First-principles data

At the PET-OMat-S (machine-learned potential) level, SrYCoO4 (#65) (Amm2-ordered, unlike-pair fraction 67%) shows a ΔE relative to the I4mm configuration of 8.944 meV atom⁻¹.
According to MACE-MPA-0 (machine-learned potential), SrLaCuO4 (#65) has a ΔE relative to the I4mm configuration of 0.086 meV atom⁻¹.